DFT results

cesium thallium strontium chloride CsTl$_{2}$SrCl$_{5}$ (Immm)
functional: r²SCAN+rVV10
energy spacing of the two uppermost valence bands: 0.38 eV

Pd$_{9}$AgBi$_{2}$ intermetallic (P4/mmm)
functional: r²SCAN
mean Bader atomic volume of palladium: 16.4 Å^3
mean Bader atomic volume of silver: 15.5 Å^3
mean Bader atomic volume of bismuth: 18.4 Å^3